Relaxed structures from a DFT study of In on Si's site near the interface of amorphous SiO2 on amorphous InGaZnO4

They can include metastable forms and reference structures, such as a clean host or a free molecule. Learned potentials proposed many of the starting structures, and made any amorphous part.

A periodic cell (Ga20In21O150Si34Zn20, charge +1), relaxed in HSE06:
245
Lattice="11 0 0 0 11 0 0 0 26.3236" pbc="T T T"
O 6.867 4.524 0.054
Si 9.284 10.067 0.09
O 7.591 9.945 0.179
O 4.659 10.292 0.183
O 9.715 0.537 0.422
O 6.674 1.876 0.397
O 1.572 7.457 0.536
Zn 8.808 2.137 0.598
O 4.619 3.763 0.577
Zn 0.458 5.791 0.57
Ga 6.241 0.138 0.709
O 2.141 2.469 0.741
O 2.007 10.387 0.826
In 5.404 5.788 0.942
O 9.562 6.019 1.05
O 6.703 7.415 1.134
O 9.992 9.044 1.162
In 8.667 7.586 1.922
Ga 0.94 8.775 1.867
Zn 3.015 3.862 1.961
In 1.87 1.004 2.207
O 9.072 3.225 2.176
O 1.077 4.74 2.196
O 6.064 10.82 2.491
Zn 4.59 9.428 2.641
O 4.34 5.433 2.7
O 2.704 8.489 2.833
Ga 10.697 3.639 2.865
O 10.974 7.529 3.095
O 6.023 2.888 3.206
O 0.727 10.282 3.155
O 3.495 10.962 3.32
O 0.466 2.054 3.359
O 3.155 2.55 3.436
Zn 7.879 2.523 3.473
Zn 3.675 7.029 3.738
O 8.183 8.56 3.697
Ga 5.578 4.553 3.815
Zn 0.84 5.946 3.845
Zn 7.416 10.32 3.843
In 5.034 1.234 3.97
O 7.038 5.672 3.974
Ga 2.243 9.86 4.147
O 8.573 0.858 4.239
O 5.138 8.275 4.217
O 10.359 4.585 4.496
In 10.653 0.644 4.665
In 9.99 8.204 4.796
O 2.42 6.19 4.947
Zn 6.832 7.452 4.858
Ga 2.572 2.236 5.159
O 6.173 10.941 5.261
O 1.757 0.596 5.403
In 8.429 5.012 5.41
O 4.774 4.631 5.468
O 7.335 3.219 5.601
O 2.653 9.049 5.71
O 10.581 9.875 5.755
O 4.283 1.925 5.883
O 8.641 7.024 5.94
Zn 5.031 9.361 5.913
O 0.207 7.082 6.16
In 7.921 1.276 6.313
O 10.11 1.911 6.312
O 1.882 3.589 6.252
Zn 10.892 3.7 6.279
Ga 3.152 5.011 6.283
Ga 1.922 7.564 6.518
Ga 5.66 3.558 6.726
O 6.227 7.976 6.894
In 2.024 10.531 7.242
O 9.478 4.818 7.318
O 8.197 10.549 7.414
O 2.996 6.402 7.463
Ga 10.007 6.702 7.534
O 4.279 10.176 7.538
Ga 4.547 0.994 7.589
O 6.166 1.878 7.583
Zn 10.062 9.897 7.614
O 6.617 4.95 7.658
Ga 7.518 8.894 7.801
O 4.014 3.929 7.895
O 2.801 1.288 8.162
O 1.633 8.684 8.21
Zn 10.408 1.716 8.314
Zn 5.678 6.661 8.337
O 9.208 8.212 8.384
O 0.348 0.04 8.46
O 8.515 2.228 8.489
Ga 2.429 3.034 8.465
Ga 8.004 4.051 8.546
O 0.602 3.302 8.769
O 0.337 6.248 8.842
Ga 6.847 1.488 9.38
In 2.302 7.019 9.409
O 4.368 7.663 9.487
O 6.872 9.156 9.52
O 5.124 0.701 9.63
Ga 10.8 4.723 9.659
In 4.782 9.632 9.674
Zn 4.84 4.149 9.789
O 6.639 3.336 9.87
O 8.954 4.866 9.946
Zn 1.03 9.739 9.991
O 3.177 3.045 10.246
O 6.278 6.152 10.381
O 3.478 5.605 10.581
In 8.589 9.301 10.654
O 2.943 10.194 10.78
O 7.822 0.769 10.867
O 10.365 10.343 10.868
In 3.363 1.184 11.065
Ga 7.921 5.896 11.128
O 1.424 8.06 11.122
Ga 4.787 6.743 11.333
O 0.526 4.995 11.351
O 9.793 2.518 11.475
Zn 2.375 4.285 11.501
O 8.968 7.328 11.581
In 7.7 2.821 11.687
Ga 10.678 0.914 11.84
O 1.387 1.561 11.938
O 5.64 2.172 12.007
O 4.751 8.494 12.066
In 0.264 6.917 12.42
O 7.582 4.726 12.517
O 7.553 9.465 12.505
Zn 10.572 3.907 12.66
In 2.703 8.992 12.735
Zn 7.894 0.221 13.034
O 4.694 5.754 13.084
O 3.669 1.12 13.206
O 9.9 0.144 13.436
Si 5.232 1.544 13.441
O 2.574 4.194 13.409
O 2.273 6.872 13.373
Zn 8.519 7.989 13.489
Ga 5.707 9.223 13.515
O 5.985 0.089 13.641
O 7.891 1.993 13.648
O 10.373 8.463 13.576
O 10.175 5.615 13.656
O 1.313 10.174 13.774
Si 3.232 5.634 13.868
In 1.976 2.127 13.994
O 0.023 2.779 14.07
In 6.291 4.433 14.124
Si 10.78 9.915 14.168
O 6.789 8.047 14.461
O 4.065 9.248 14.514
O 5.388 2.678 14.558
In 9.31 2.376 15.091
Si 9.601 5.507 15.183
O 8.584 4.265 15.274
O 3.451 5.642 15.46
O 8.681 6.846 15.474
O 6.237 5.695 15.625
Si 7.053 7.032 15.731
O 10.243 9.92 15.697
O 2.187 2.089 15.976
Si 4.049 9.724 16.089
O 10.857 5.422 16.18
O 5.404 10.582 16.291
O 2.747 10.575 16.465
O 9.855 1.353 16.646
O 7.906 10.634 16.796
Si 9.522 10.812 16.861
O 4.469 3.755 17.016
Si 3.619 5.122 16.986
Si 2.479 1.042 17.136
O 6.649 7.674 17.14
O 4.146 8.482 17.103
Si 6.476 0.147 17.354
O 6.317 1.768 17.385
O 2.105 4.931 17.556
Si 0.537 5.331 17.641
Si 4.982 2.537 17.934
O 4.474 6.13 17.933
Si 5.206 7.562 17.905
O 3.797 1.447 18
O 1.288 0.94 18.202
O 0.433 6.811 18.306
O 10.113 10.427 18.313
O 10.682 4.26 18.502
O 6.21 10.597 18.85
Si 0.024 0.531 19.09
O 10.105 1.82 19.436
O 5.347 3.091 19.408
O 5.604 8.092 19.385
O 2.467 7.957 19.645
Si 1.008 7.245 19.745
Si 10.397 3.352 19.812
Si 5.673 9.607 19.995
O 4.135 9.864 20.436
O 3.136 4.065 20.453
O 0.036 8.282 20.517
O 0.552 10.882 20.458
O 1.176 5.897 20.607
Si 4.706 3.814 20.683
O 9.144 3.946 20.673
O 0.708 3.345 20.751
O 5.358 5.277 20.921
Si 3.21 8.636 20.926
Si 1.748 4.495 21.132
O 6.549 9.769 21.329
Si 0.569 9.569 21.367
O 4 7.486 21.744
O 2.067 9.246 21.883
O 4.929 2.927 22.012
Si 5.021 6.307 22.114
Si 8.802 3.886 22.249
O 7.511 2.967 22.53
O 6.431 6.954 22.508
O 1.916 4.668 22.722
O 10.703 9.838 22.676
O 8.859 8 22.844
O 8.514 5.363 22.892
Si 6.636 10.335 22.855
O 5.994 0.807 22.992
Si 6.073 2.405 23.019
O 10.124 3.376 23.025
O 8.22 10.546 23.14
Si 7.855 6.805 23.204
O 4.382 5.458 23.364
Si 9.353 9.443 23.408
Si 2.923 4.989 23.922
O 5.974 9.352 23.93
O 5.757 2.931 24.523
Si 10.53 3.422 24.589
O 2.944 3.624 24.805
O 2.392 6.277 24.771
O 7.621 6.83 24.823
O 0.686 2.331 24.862
O 9.649 9.393 24.989
O 2.821 9.041 25.105
O 2.921 0.862 25.152
O 10.863 4.913 25.183
O 9.098 3.171 25.345
Si 2.2 2.317 25.445
In 6.242 8.364 25.64
In 8.699 5.237 25.72
Si 2.77 7.53 25.726
Si 3.094 10.428 25.933
Si 5.92 3.21 26.102
O 4.328 7.26 26.209

A periodic cell (Ga20In21O150Si34Zn20, net moment 1 μB), relaxed in HSE06:
245
Lattice="11 0 0 0 11 0 0 0 26.3236" pbc="T T T"
O 6.865 4.515 0.024
Si 9.278 10.047 0.093
O 4.689 10.279 0.098
O 7.588 9.936 0.184
O 9.718 0.524 0.377
O 6.675 1.863 0.369
O 4.62 3.749 0.544
O 1.563 7.449 0.519
Zn 8.804 2.119 0.584
Zn 0.451 5.778 0.574
Ga 6.235 0.13 0.701
O 2.154 2.455 0.716
O 2.042 10.388 0.802
In 5.399 5.769 0.939
O 9.553 6.01 1.027
O 6.687 7.401 1.121
O 9.986 9.034 1.168
In 8.653 7.57 1.907
Ga 0.938 8.734 1.88
Zn 2.992 3.848 1.96
In 1.878 0.985 2.189
O 9.037 3.211 2.155
O 1.059 4.714 2.176
O 6.046 10.79 2.472
O 4.307 5.398 2.675
Zn 4.601 9.389 2.682
Ga 10.676 3.607 2.834
O 2.707 8.461 2.821
O 10.97 7.49 3.078
O 0.728 10.247 3.126
O 5.985 2.848 3.171
O 0.417 2.002 3.285
O 3.494 10.932 3.301
O 3.11 2.518 3.418
Zn 7.849 2.509 3.469
Zn 3.659 6.996 3.741
O 8.177 8.562 3.656
Ga 5.548 4.514 3.794
Zn 7.402 10.306 3.84
O 7.005 5.634 3.906
Zn 0.815 5.907 3.869
In 5.018 1.202 3.976
Ga 2.236 9.847 4.139
O 8.556 0.842 4.229
O 5.134 8.224 4.223
O 10.347 4.542 4.457
In 10.641 0.615 4.636
Zn 6.834 7.421 4.837
In 9.974 8.184 4.772
O 2.413 6.153 4.937
Ga 2.548 2.212 5.159
O 6.146 10.893 5.24
In 8.414 4.982 5.346
O 1.741 0.557 5.363
O 4.75 4.598 5.449
O 7.323 3.195 5.544
O 2.648 9.015 5.686
O 10.58 9.849 5.733
O 8.6 6.986 5.824
O 4.255 1.903 5.856
Zn 5.023 9.328 5.933
O 0.199 7.032 6.108
O 1.846 3.583 6.205
In 7.948 1.274 6.317
O 10.135 1.87 6.288
Zn 10.87 3.673 6.27
Ga 3.134 4.979 6.291
Ga 1.909 7.538 6.509
Ga 5.644 3.543 6.709
O 6.22 7.965 6.907
In 1.981 10.496 7.226
O 9.466 4.809 7.25
O 8.195 10.533 7.417
O 6.135 1.853 7.514
O 3.007 6.389 7.452
Ga 10.024 6.649 7.504
O 4.232 10.165 7.53
Ga 4.489 0.989 7.589
O 6.593 4.938 7.622
Zn 10.06 9.829 7.603
Ga 7.52 8.871 7.823
O 3.976 3.891 7.888
O 2.719 1.289 8.066
O 1.597 8.646 8.157
Zn 10.379 1.682 8.314
Zn 5.672 6.668 8.347
O 9.204 8.145 8.258
O 8.493 2.26 8.383
Ga 2.397 3.002 8.508
Ga 7.986 4.059 8.515
O 0.311 10.991 8.484
O 0.569 3.269 8.786
O 0.364 6.196 8.8
Ga 6.798 1.497 9.285
In 2.288 7.03 9.398
O 4.345 7.693 9.493
O 6.843 9.15 9.525
O 5.031 0.752 9.565
Ga 10.799 4.71 9.674
In 4.746 9.675 9.679
O 6.604 3.33 9.836
Zn 4.805 4.133 9.793
O 8.954 4.884 9.877
Zn 0.986 9.818 10.075
O 3.135 3.038 10.269
O 6.291 6.169 10.358
O 3.484 5.604 10.581
O 7.699 0.746 10.69
In 8.411 9.741 10.734
O 2.949 10.262 10.859
O 10.35 10.454 10.979
Ga 7.95 5.9 11.094
O 1.412 8.102 11.088
In 3.406 1.242 11.229
Ga 4.796 6.769 11.296
O 0.502 5.024 11.363
Zn 2.335 4.309 11.521
O 9.706 2.547 11.594
O 9.011 7.301 11.576
In 7.619 2.67 11.656
Ga 10.672 1.013 11.963
O 5.528 2.164 12.025
O 1.401 1.62 12.051
O 4.752 8.502 12.062
In 0.159 6.988 12.33
O 7.61 4.65 12.432
O 7.54 9.487 12.592
Zn 10.434 3.996 12.692
In 2.706 8.971 12.76
O 4.737 5.784 13.087
O 2.286 6.88 13.333
O 3.669 1.259 13.428
O 2.642 4.217 13.422
Zn 8.515 7.981 13.405
Zn 7.945 0.122 13.509
Si 5.265 1.527 13.486
Ga 5.738 9.212 13.504
O 9.951 0.207 13.59
O 10.362 8.503 13.6
O 5.958 0.08 13.717
O 10.136 5.723 13.683
O 7.855 2.056 13.784
O 1.357 10.139 13.825
Si 3.259 5.675 13.855
In 1.923 2.236 14.087
O 0.014 2.938 14.14
In 6.373 4.557 14.062
Si 10.825 9.921 14.223
O 6.799 8.002 14.462
O 4.087 9.211 14.534
O 5.831 2.619 14.577
In 9.382 2.502 15.21
Si 9.629 5.602 15.222
O 8.611 4.358 15.328
O 3.477 5.679 15.456
O 8.714 6.908 15.606
O 6.276 5.694 15.661
Si 7.08 7.05 15.762
O 10.313 9.9 15.772
O 2.12 2.1 16.072
Si 4.049 9.706 16.094
O 10.919 5.478 16.177
O 5.405 10.554 16.33
O 2.764 10.58 16.481
O 9.877 1.352 16.69
O 7.923 10.65 16.735
Si 9.544 10.808 16.879
O 4.477 3.732 16.959
Si 3.651 5.123 16.965
O 4.122 8.47 17.128
Si 2.473 1.028 17.179
O 6.637 7.706 17.156
Si 6.499 0.134 17.349
O 6.324 1.753 17.394
O 2.143 4.942 17.56
Si 0.583 5.367 17.636
Si 4.987 2.536 17.918
O 4.509 6.107 17.935
Si 5.2 7.561 17.912
O 3.803 1.451 18.03
O 1.312 0.859 18.279
O 0.489 6.844 18.311
O 10.065 10.442 18.366
O 10.704 4.303 18.491
O 6.294 10.574 18.852
Si 10.997 0.54 19.127
O 10.108 1.864 19.419
O 5.366 3.135 19.372
O 5.6 8.081 19.399
Si 1.061 7.274 19.749
O 2.515 7.993 19.652
Si 10.407 3.391 19.795
Si 5.727 9.598 19.992
O 3.146 4.045 20.443
O 4.199 9.896 20.448
O 0.088 8.301 20.53
O 0.455 10.926 20.538
O 1.231 5.921 20.604
O 0.714 3.372 20.738
Si 4.72 3.824 20.661
O 9.16 3.989 20.663
O 5.342 5.297 20.908
Si 3.254 8.68 20.93
Si 1.768 4.504 21.122
O 6.615 9.745 21.319
Si 0.589 9.588 21.398
O 4.011 7.518 21.767
O 2.113 9.323 21.863
O 4.961 2.924 21.979
Si 5.021 6.32 22.111
Si 8.819 3.897 22.239
O 7.533 2.966 22.501
O 6.441 6.945 22.494
O 1.925 4.668 22.711
O 10.764 9.771 22.747
O 8.865 7.989 22.829
Si 6.691 10.328 22.838
O 8.519 5.359 22.906
O 6.037 0.799 22.952
Si 6.099 2.398 22.991
O 10.139 3.378 23.008
O 8.277 10.547 23.122
Si 7.856 6.805 23.207
O 4.386 5.459 23.355
Si 9.375 9.415 23.421
Si 2.929 4.986 23.914
O 6.032 9.343 23.908
O 5.773 2.918 24.493
Si 10.538 3.414 24.577
O 0.697 2.324 24.838
O 2.955 3.613 24.782
O 2.391 6.27 24.757
O 7.618 6.833 24.821
O 9.626 9.339 25.003
O 2.93 0.855 25.113
O 2.821 9.029 25.081
O 10.868 4.903 25.172
O 9.104 3.156 25.326
Si 2.21 2.306 25.425
In 6.223 8.373 25.643
In 8.697 5.225 25.7
Si 2.766 7.524 25.715
Si 3.109 10.422 25.9
Si 5.923 3.199 26.076
O 4.321 7.247 26.197

A periodic cell (Ga20In21O150Si34Zn20, net moment 1 μB), relaxed in HSE06:
245
Lattice="11 0 0 0 11 0 0 0 26.3236" pbc="T T T"
O 6.872 4.529 0.024
Si 9.284 10.068 0.095
O 4.685 10.301 0.124
O 7.595 9.955 0.196
O 9.726 0.543 0.385
O 6.685 1.881 0.386
O 1.577 7.466 0.528
Zn 8.816 2.141 0.589
O 4.63 3.763 0.553
Zn 0.459 5.799 0.576
Ga 6.239 0.147 0.712
O 2.153 2.479 0.729
O 2.035 10.405 0.815
In 5.409 5.786 0.935
O 9.562 6.03 1.035
O 6.709 7.409 1.121
O 9.995 9.055 1.17
In 8.667 7.59 1.923
Ga 0.943 8.768 1.882
Zn 3.003 3.875 1.966
In 1.871 1.011 2.2
O 9.056 3.237 2.161
O 1.065 4.744 2.189
O 6.044 10.822 2.487
O 4.325 5.433 2.681
Zn 4.59 9.429 2.693
O 2.701 8.496 2.836
Ga 10.685 3.641 2.857
O 10.961 7.525 3.085
O 0.721 10.283 3.141
O 5.996 2.891 3.188
O 0.435 2.043 3.324
O 3.484 10.968 3.324
O 3.12 2.55 3.423
Zn 7.857 2.545 3.465
Zn 3.663 7.03 3.745
O 8.172 8.587 3.673
Ga 5.568 4.56 3.807
O 7.024 5.682 3.938
Zn 0.815 5.945 3.871
Zn 7.402 10.339 3.851
In 5.015 1.245 3.983
O 8.556 0.883 4.231
O 5.132 8.266 4.239
Ga 2.225 9.88 4.158
O 10.351 4.578 4.484
In 10.635 0.661 4.667
In 9.972 8.225 4.782
O 2.411 6.186 4.932
Zn 6.833 7.463 4.87
Ga 2.536 2.243 5.156
O 6.154 10.945 5.255
O 1.725 0.596 5.399
In 8.429 5.023 5.379
O 4.759 4.645 5.455
O 7.323 3.249 5.569
O 2.631 9.055 5.706
O 10.546 9.892 5.748
O 4.234 1.917 5.861
O 8.614 7.029 5.879
Zn 5.021 9.365 5.943
O 0.186 7.074 6.118
O 1.855 3.613 6.221
In 7.926 1.317 6.313
O 10.1 1.926 6.316
Zn 10.877 3.717 6.314
Ga 3.134 5.025 6.286
Ga 1.888 7.582 6.525
Ga 5.656 3.621 6.733
O 6.236 8.012 6.918
O 9.457 4.85 7.3
In 1.999 10.54 7.265
O 8.178 10.591 7.418
O 6.123 1.927 7.519
O 2.97 6.422 7.452
Ga 10.001 6.718 7.518
O 4.239 10.195 7.535
Ga 4.502 1.013 7.573
Zn 10.044 9.91 7.621
O 6.609 4.99 7.669
Ga 7.512 8.941 7.843
O 3.994 3.95 7.879
O 2.754 1.325 8.14
O 1.574 8.687 8.177
Zn 10.38 1.738 8.341
O 9.2 8.219 8.327
Zn 5.72 6.718 8.393
O 0.313 0.054 8.486
O 8.479 2.288 8.464
Ga 2.416 3.066 8.489
Ga 8.002 4.116 8.572
O 0.581 3.338 8.753
O 0.337 6.266 8.805
Ga 6.76 1.605 9.29
In 2.292 7.058 9.404
O 4.362 7.708 9.48
O 5.088 0.749 9.565
O 6.868 9.152 9.563
Ga 10.8 4.769 9.666
In 4.778 9.675 9.738
Zn 4.822 4.219 9.799
O 6.614 3.386 9.896
O 8.957 4.914 9.956
Zn 0.971 9.768 10.042
O 3.171 3.074 10.253
O 6.295 6.197 10.406
O 3.489 5.635 10.522
O 7.767 0.703 10.639
O 2.882 10.218 10.707
In 8.522 9.319 10.798
O 10.306 10.375 10.937
In 3.264 1.192 11.044
O 1.412 8.071 11.119
Ga 7.902 5.858 11.226
O 0.541 5.036 11.341
Ga 4.784 6.825 11.321
O 9.733 2.476 11.475
Zn 2.395 4.361 11.509
O 8.948 7.322 11.623
In 7.692 2.743 11.745
Ga 10.672 0.932 11.917
O 1.368 1.589 11.949
O 5.789 1.934 11.998
O 4.769 8.672 11.986
In 0.243 6.945 12.445
Zn 10.514 3.919 12.59
O 7.621 4.646 12.576
O 7.58 9.563 12.633
In 2.726 8.97 12.769
O 4.632 6.078 13.027
O 3.665 1.111 13.136
Si 5.234 1.476 13.446
O 2.713 4.271 13.389
O 2.187 6.922 13.444
Zn 8.509 8.003 13.522
Ga 5.748 9.245 13.511
Zn 7.923 0.22 13.555
O 10.008 0.219 13.6
O 10.362 8.502 13.603
O 10.147 5.624 13.658
O 8.014 2.128 13.841
O 1.377 10.12 13.823
O 5.964 0.078 13.869
Si 3.284 5.749 13.861
In 2.119 2.254 13.998
O 0.222 2.985 14.05
Si 10.851 9.912 14.234
O 6.754 7.969 14.439
O 5.292 2.65 14.522
In 6.842 3.945 14.48
O 4.093 9.183 14.536
In 9.68 2.329 15.088
Si 9.675 5.528 15.208
O 8.795 4.193 15.456
O 6.285 5.539 15.518
O 3.481 5.705 15.468
O 8.671 6.796 15.489
Si 7.023 6.918 15.662
O 10.319 9.888 15.778
O 2.105 1.995 15.986
Si 4.054 9.646 16.105
O 10.961 5.539 16.167
O 5.404 10.481 16.394
O 2.761 10.507 16.494
O 9.897 1.324 16.73
O 7.931 10.635 16.741
Si 9.55 10.783 16.902
O 4.454 3.719 16.982
Si 3.651 5.117 16.96
Si 2.469 0.975 17.141
O 6.629 7.558 17.081
O 4.122 8.393 17.115
Si 6.506 0.125 17.352
O 6.305 1.745 17.353
O 2.144 4.938 17.566
Si 0.592 5.379 17.637
Si 4.963 2.509 17.907
Si 5.223 7.508 17.893
O 3.787 1.417 17.998
O 4.52 6.063 17.963
O 1.307 0.843 18.248
O 0.485 6.848 18.326
O 10.065 10.416 18.391
O 10.705 4.307 18.478
O 6.339 10.611 18.878
Si 0.007 0.532 19.121
O 5.667 8.088 19.348
O 10.125 1.86 19.421
O 5.348 3.081 19.375
O 2.518 7.997 19.642
Si 10.415 3.392 19.783
Si 1.067 7.278 19.757
Si 5.759 9.592 19.975
O 4.223 9.878 20.415
O 3.156 4.051 20.459
O 0.101 8.307 20.545
O 0.484 10.93 20.535
O 1.246 5.932 20.617
O 0.72 3.384 20.73
Si 4.729 3.806 20.658
O 9.167 3.983 20.658
O 5.372 5.274 20.903
Si 3.272 8.676 20.912
Si 1.775 4.51 21.127
O 6.621 9.727 21.324
Si 0.614 9.597 21.401
O 4.034 7.506 21.732
O 2.142 9.326 21.858
O 4.969 2.919 21.986
Si 5.04 6.309 22.094
Si 8.83 3.901 22.235
O 7.543 2.974 22.51
O 6.454 6.943 22.488
O 1.924 4.668 22.721
O 8.882 7.997 22.832
O 10.79 9.779 22.754
Si 6.706 10.328 22.833
O 8.535 5.367 22.897
O 6.054 0.8 22.953
Si 6.11 2.398 22.995
O 10.149 3.388 23.011
O 8.293 10.553 23.107
Si 7.87 6.811 23.199
O 4.392 5.464 23.343
Si 9.393 9.426 23.418
Si 2.936 4.999 23.913
O 6.051 9.352 23.916
O 5.781 2.915 24.501
Si 10.546 3.434 24.579
O 0.703 2.343 24.848
O 2.963 3.633 24.796
O 2.406 6.288 24.758
O 7.63 6.839 24.815
O 9.628 9.361 25.005
O 2.933 0.874 25.132
O 2.827 9.049 25.094
O 10.875 4.923 25.176
O 9.113 3.177 25.331
Si 2.215 2.328 25.436
In 6.248 8.38 25.644
In 8.707 5.244 25.707
Si 2.777 7.54 25.72
Si 3.11 10.44 25.916
Si 5.931 3.21 26.081
O 4.334 7.267 26.2

A periodic cell (Ga20In21O150Si34Zn20, charge +1, net moment 2 μB), relaxed in HSE06:
245
Lattice="11 0 0 0 11 0 0 0 26.3236" pbc="T T T"
O 6.867 4.533 0.062
Si 9.277 10.072 0.09
O 7.586 9.957 0.189
O 4.653 10.307 0.163
O 9.719 0.544 0.397
O 6.672 1.887 0.398
Zn 0.458 5.805 0.55
O 1.571 7.471 0.53
Zn 8.811 2.143 0.571
O 4.614 3.775 0.566
Ga 6.229 0.148 0.701
O 2.133 2.479 0.721
O 2.005 10.396 0.818
In 5.397 5.8 0.937
O 9.564 6.032 1.037
O 6.701 7.422 1.123
O 9.988 9.059 1.17
Zn 3.009 3.872 1.944
In 8.662 7.592 1.915
Ga 0.935 8.784 1.864
O 9.077 3.242 2.143
In 1.872 1.015 2.191
O 1.08 4.756 2.177
O 6.046 10.83 2.483
Zn 4.581 9.436 2.646
O 4.331 5.449 2.695
Ga 10.7 3.654 2.841
O 2.703 8.5 2.832
O 10.973 7.541 3.092
O 6.009 2.904 3.195
O 0.718 10.289 3.153
O 0.464 2.067 3.338
O 3.486 10.972 3.32
O 3.142 2.555 3.412
Zn 7.868 2.553 3.43
Zn 3.67 7.041 3.743
O 8.173 8.575 3.679
Ga 5.571 4.571 3.809
Zn 0.844 5.959 3.832
Zn 7.419 10.338 3.814
In 5.025 1.248 3.963
O 7.029 5.691 3.954
Ga 2.235 9.873 4.145
O 8.564 0.891 4.198
O 5.133 8.288 4.229
O 10.365 4.599 4.471
In 10.642 0.661 4.64
In 9.981 8.225 4.785
O 2.412 6.204 4.948
Zn 6.837 7.47 4.855
Ga 2.538 2.239 5.131
O 6.193 10.962 5.248
O 1.722 0.598 5.401
In 8.444 5.029 5.374
O 4.764 4.645 5.464
O 7.338 3.258 5.58
O 2.608 9.067 5.715
O 10.437 9.925 5.758
O 4.234 1.905 5.851
O 8.63 7.031 5.913
Zn 5.054 9.384 5.909
O 1.869 3.603 6.219
O 0.195 7.121 6.158
In 7.929 1.294 6.265
O 10.108 1.928 6.289
Zn 10.89 3.717 6.263
Ga 3.135 5.015 6.283
Ga 1.913 7.575 6.528
Ga 5.676 3.614 6.721
O 6.233 8.011 6.912
O 9.481 4.843 7.304
In 2.004 10.548 7.253
Ga 4.529 1.01 7.547
O 6.139 1.92 7.5
O 2.981 6.407 7.467
Ga 9.993 6.732 7.524
O 4.269 10.188 7.516
O 8.103 10.639 7.534
Zn 9.999 9.959 7.634
O 6.614 4.979 7.678
O 4.013 3.944 7.9
Ga 7.498 8.93 7.856
O 2.801 1.297 8.177
O 1.636 8.704 8.227
Zn 10.421 1.751 8.301
Zn 5.662 6.676 8.327
O 8.518 2.265 8.428
O 9.197 8.243 8.363
O 0.328 0.056 8.468
Ga 2.451 3.044 8.505
Ga 8.023 4.082 8.539
O 0.62 3.327 8.773
O 0.32 6.283 8.84
Ga 6.872 1.515 9.216
In 2.286 7.037 9.418
O 4.371 7.659 9.487
O 5.183 0.694 9.577
O 6.859 9.069 9.593
In 4.777 9.638 9.643
Ga 10.802 4.753 9.651
Zn 4.878 4.175 9.806
O 6.664 3.3 9.867
O 8.954 4.886 9.94
Zn 0.997 9.754 10.015
O 3.22 3.05 10.271
O 6.21 6.031 10.407
O 3.416 5.627 10.604
O 7.755 0.631 10.699
In 8.569 9.245 10.747
O 2.971 10.195 10.771
O 10.319 10.348 10.897
In 3.384 1.181 11.085
O 1.419 8.071 11.145
Ga 7.872 5.818 11.156
Ga 4.751 6.736 11.329
O 9.675 2.426 11.429
O 0.514 4.973 11.351
Zn 2.358 4.265 11.52
O 8.881 7.276 11.605
In 7.625 2.706 11.726
Ga 10.662 0.919 11.899
O 1.392 1.525 11.926
O 5.614 2.108 12.013
O 4.754 8.47 12.077
In 0.309 6.868 12.45
O 7.564 4.633 12.546
Zn 10.476 3.863 12.602
O 7.562 9.459 12.629
In 2.716 9.001 12.741
O 4.683 5.739 13.098
O 3.666 1.05 13.236
Zn 7.927 0.111 13.408
O 2.572 4.18 13.43
O 2.281 6.865 13.401
O 9.892 0.067 13.49
Si 5.207 1.544 13.469
Zn 8.525 7.883 13.52
Ga 5.74 9.154 13.522
O 10.157 5.585 13.648
O 10.38 8.404 13.568
O 6.017 0.09 13.714
O 7.918 1.928 13.736
O 1.319 10.125 13.805
Si 3.224 5.617 13.891
In 1.968 2.107 14.012
O 0.009 2.693 13.963
In 6.197 4.426 14.111
Si 10.795 9.836 14.196
O 6.761 7.936 14.475
O 4.107 9.254 14.514
O 5.322 2.675 14.577
In 9.4 2.397 15.141
Si 9.645 5.498 15.197
O 8.664 4.248 15.367
O 3.477 5.632 15.479
O 8.705 6.825 15.493
O 6.293 5.6 15.682
O 10.252 9.81 15.726
Si 7.072 6.961 15.759
O 2.153 2.056 15.997
Si 4.084 9.716 16.095
O 10.94 5.474 16.151
O 5.436 10.575 16.307
O 2.777 10.555 16.469
O 9.989 1.278 16.611
O 7.941 10.673 16.746
Si 9.567 10.767 16.859
O 4.465 3.744 17.042
Si 3.637 5.118 17.01
Si 2.49 1.018 17.147
O 4.19 8.465 17.096
O 6.684 7.629 17.16
Si 6.513 0.155 17.352
O 6.337 1.772 17.397
O 2.125 4.949 17.586
Si 0.562 5.368 17.637
Si 4.991 2.525 17.946
Si 5.237 7.549 17.918
O 3.817 1.425 18.002
O 4.496 6.123 17.955
O 1.326 0.873 18.244
O 0.45 6.847 18.303
O 10.107 10.411 18.337
O 10.675 4.3 18.474
O 6.289 10.585 18.846
Si 0.018 0.534 19.096
O 10.114 1.85 19.377
O 5.356 3.076 19.423
O 5.635 8.093 19.392
O 2.486 7.998 19.629
Si 1.033 7.276 19.74
Si 10.394 3.378 19.776
Si 5.719 9.611 19.99
O 4.179 9.888 20.413
O 3.137 4.052 20.452
O 0.065 8.305 20.528
O 0.476 10.926 20.509
O 9.138 3.955 20.644
O 1.214 5.923 20.591
O 0.699 3.375 20.721
Si 4.708 3.814 20.685
O 5.347 5.285 20.912
Si 3.234 8.676 20.906
Si 1.751 4.508 21.117
O 6.584 9.776 21.33
Si 0.58 9.594 21.385
O 4.002 7.513 21.73
O 2.101 9.313 21.855
O 4.93 2.939 22.023
Si 5.013 6.324 22.099
Si 8.803 3.901 22.223
O 7.514 2.982 22.513
O 6.425 6.964 22.496
O 1.905 4.678 22.71
O 10.746 9.8 22.727
O 8.852 8.01 22.832
O 8.513 5.378 22.861
Si 6.67 10.35 22.851
O 6.019 0.819 22.988
Si 6.083 2.417 23.016
O 10.125 3.394 23
O 8.257 10.564 23.131
Si 7.85 6.813 23.188
O 4.369 5.478 23.35
Si 9.365 9.438 23.415
Si 2.914 5.001 23.909
O 6.008 9.368 23.927
O 5.771 2.943 24.521
Si 10.525 3.436 24.565
O 0.68 2.344 24.84
O 2.943 3.632 24.789
O 2.384 6.284 24.767
O 7.617 6.828 24.808
O 9.625 9.368 25
O 2.91 0.87 25.136
O 2.816 9.05 25.094
O 10.856 4.924 25.167
O 9.09 3.182 25.317
Si 2.192 2.327 25.426
In 6.249 8.37 25.631
In 8.695 5.245 25.713
Si 2.767 7.541 25.717
Si 3.088 10.439 25.919
Si 5.921 3.221 26.1
O 4.326 7.271 26.197
